First-principles data

According to r2SCAN+rVV10, La2Ti2Ge2H3 (I4/mmm) has a calculated band gap of 0.00 eV.
At the DD-r2SCANH with spin-orbit coupling level, PbAlF5 (C2/c) shows a calculated band gap of 8.53 eV.
According to r2SCAN+rVV10, Ba11Te3Se6F4 (R-3m) has a calculated band gap of 1.73 eV.
At the DFT (r2SCAN) level, MnNi6Al (Fm-3m) shows a calculated band gap of 0.00 eV.
At the hybrid DFT (HSE06) level, Na2ZrTeO6 (P21/c) shows a calculated band gap of 4.61 eV.
At the r2SCAN+rVV10 level, NaPd3H2 (P-3m1) shows a calculated band gap of 0.00 eV.
According to DD-RSH-CAM, K4Ca(CN2)3 (Im-3m) has a calculated band gap of 6.49 eV.
According to DFT (r2SCAN), Ca2PBr (I41/amd) has a calculated band gap of 1.79 eV.
At the DFT-PBE level, rock-salt thorium monophosphide shows a calculated band gap of 0.00 eV. Experimentally, it has a band gap of 0 eV (rocksalt, metallic, no gap).
At the hybrid DFT (HSE06) level, BaSi2P2ON6 (Pmn21) shows a calculated band gap of 6.01 eV.
According to DFT-PBE, NaCl-type lanthanum arsenide has a calculated band gap of 0.00 eV.
At the DFT (r2SCAN) level, TmPdGa2 (Cmcm) (remark: 4f levels left out) shows a calculated band gap of 0.00 eV.